Computed values

At the PBE level, LiYAs [P4/nmm] shows a formation energy of -1.04 eV per atom. At the HSE06, with the vacuum from r²SCAN level, the (001) surface of Cs2NiO2 [I4/mmm] (against: water) shows an IP (HSE06) of 4.22 eV and an E_vac − EC (HSE06) of 0.01 eV. According to r²SCAN+U, FeVO₄ (iron vanadate) [I4₁md] has a max. AM spin splitting of 0.62 eV, an average AM spin splitting of 0.107 eV and a stabilization energy of the best altermagnetic state over the best non-altermagnetic state of 22.3 meV per magnetic atom. At the PBEsol level, Co8Ni12Al3B6 [Fm-3m] shows a calculated Eg of 0.00 eV. According to r²SCAN+U, Na₂₃Tb₃Mn₁₀O₃₆ [P1] has a formation energy of -2.09 eV per atom. At the r²SCAN level, Mn₂Rh₄Se₃S₅ [Cm] shows a formation energy of -0.71 eV per atom. At the r²SCAN level, CsZn4P3 [P4/mmm] shows a r2SCAN high-frequency relative permittivity of 8.65. According to r²SCAN, Y₄AsP₂ [C2/c] has a density ρ of 4.51 g/cc, a decomposition energy (negative if stable) of 19 meV per atom, a cohesion energy of 5.30 eV per atom and a total DOS at the Fermi energy of 0.37 per eV per atom. According to the Bethe-Salpeter equation (on r²SCAN's bands, from HSE06's gap), SrCd(CO3)2 [R-3] (gap: HSE06) has an energy of the lowest optically active exciton (with Eg from HSE06) of 5.49 eV. At the r²SCAN level, Mn₂Pd₃Ag₁₅ [R-3m] shows a largest atomic magnetic moment of 4.07 μ_B, a saturation magnetization of 0.00 T, a magnitude of the spin polarisation of the Fermi-level density of states of 0.0 % and an energy advantage of parallel spin alignment over the best alternative arrangement of -105 meV per magnetic atom. According to r²SCAN+rVV10, RbAgAl2S4 [I-4] has a density ρ of 3.38 g/cc, a decomposition energy (negative if stable) of 115 meV per atom and a cohesion energy of 4.08 eV per atom. At the r²SCAN+rVV10 level, Cs₂AgNbSe₄ [I-4] shows a density ρ of 4.64 g/cc, a decomposition energy (negative if stable) of 101 meV per atom and a cohesion energy of 3.81 eV per atom. According to r²SCAN, Rb₂Pt₃S₄ [Fmmm] has a density ρ of 6.42 g/cc, a decomposition energy (negative if stable) of -4 meV per atom and a cohesion energy of 4.23 eV per atom. At the r²SCAN+rVV10 level, RbAg₅S₃ [P4/nbm] shows a bulk modulus B0 of 49 GPa. At the PBE level, KCuMnF₆ [P-42₁m] shows a largest atomic magnetic moment of 3.03 μ_B, a saturation magnetization of 0.00 T, a magnitude of the spin polarisation of the Fermi-level density of states of 0.0 % and an energy advantage of parallel spin alignment over the best alternative arrangement of -23 meV per magnetic atom. At the PBE level, VCr₂Si₆ [Immm] shows a formation energy of -0.38 eV per atom. According to r²SCAN, LaMgAl [P-62m] has a magnetization M of 0.00 μ_B/atom. At the r²SCAN level, LaTiOsO₆ [P4₂/m] shows an energy advantage of parallel spin alignment over the best alternative arrangement of -176 meV per magnetic atom. According to r²SCAN+U, Ni₄Sb₂O₉ [Cc] has a largest atomic magnetic moment of 1.70 μ_B, a saturation magnetization of 0.00 T and an energy advantage of parallel spin alignment over the best alternative arrangement of -10 meV per magnetic atom. According to r²SCAN, RhNb₃S₆ [P6₃22] has a bulk modulus B0 of 104 GPa. At the r²SCAN level, NaCu₃Co₄O₁₂ [Im-3] shows a calculated Eg of 0.00 eV. At the r²SCAN+rVV10 level, marcasite-type osmium ditelluride shows a magnetization M of 0.00 μ_B/atom. According to r²SCAN+rVV10, TaI₂Br₃ [C2/m] has an atomic volume of 34.3 Å³/atom. At the r²SCAN level, GaAlO₃ [R-3] shows a density ρ of 5.30 g/cc, a decomposition energy (negative if stable) of 13 meV per atom and a cohesion energy of 5.68 eV per atom.